## Zr4NiS8 in C2/m, no. 12
r²SCAN results
density of states within about 0.4 eV of the Fermi energy: 0.337 states/eV per atom
Voigt–Reuss–Hill shear modulus: 34.33 GPa
modulus of elasticity (Hill average): 87.55 GPa
Poisson's ratio (Voigt–Reuss–Hill average): 0.275
polycrystalline P-wave velocity: 5.081 km/s
isotropic aggregate VS: 2.831 km/s

## PtNi2Si4 in R-3m, no. 166, (11-20) facet, film thickness 7.3 Å
LDA results
work function: 5.01 eV

## NbRh2Al3 in P4/mmm, no. 123, (110) facet, film thickness 8.3 Å
HSE results
calculated E_gap: 0.00 eV

## ordered Mg0.1Cd0.1Zn0.8Te in P1, no. 1, neutral antisite Zn on the Te sublattice (site 8 of 10), relative to the pure elements, supercell of 40 atoms
MACE-MPA-0+D3(BJ) (machine-learned potential) results
formation enthalpy: 2.93 eV

## Hf2MoZn2 in Cmmm, no. 65
BEEF-vdW results
remark: doubtful: it includes the strain energy of another functional's geometry
ΔEf: -0.09 eV per atom

## BaZn2AlSn in I4mm, no. 107, (100) facet, film thickness 4.6 Å
r2SCAN+D3(BJ)+SOC results
calculated E_gap: 0.00 eV

## ordered In0.2Al0.8As0.2Sb0.8 in R3m, no. 160, (11-20) facet, film thickness 6.5 Å
MS1 results
remark: doubtful: it includes the strain energy of another functional's geometry
surface energy per unit area: 0.61 J/m²

## La2AuSb4 in P-4m2, no. 115
PET-OMat-S (machine-learned potential) results
ΔEf: -0.82 eV per atom

## TlSnBr3 in R3c, no. 161, Mg dopant on a Tl site, 1 out of 6
SCAN+rVV10 results
cell spin magnetic moment: 1 μ_B
maximum local spin moment: 0.108 μ_B

## Ba2Cu6P3 in P-62m, (10-10) surface, 6.7 Å film
SevenNet-0 (machine-learned potential) results
surface energy per unit area: 0.40 J/m²

## HfNb2P in Cmcm, no. 63, Zr dopant on a Hf site, 1 out of 6
r²SCAN results
density of states within about 0.4 eV of the Fermi energy: 0.459 states/eV per atom

## silicon monoselenide in Cmc21, no. 36, sheet, 2 monolayers
rVV10 results
electron affinity (EA): 4.22 eV